Calculated properties

DFT-r2SCAN run on missing O atom with 2 F atoms added, near the boundary of amorphous SiO2 on amorphous InGaZnO4, in the amorphous InGaZnO4, 3.1 Å away from interface 2 (remark: one site in one model; a lower structure may be missing; not checked against measurements) finished: binding energy of 2 F atoms relative to separate interstitials 5.1 Å into amorphous InGaZnO4 (positive if bound), Fermi level at the amorphous InGaZnO4 valence-band edge = 0.89 eV, binding energy (positive if bound) relative to 2 separate atoms of interstitial F 5.1 Å into the amorphous InGaZnO4, Fermi level at mid-gap of amorphous InGaZnO4 = 2.96 eV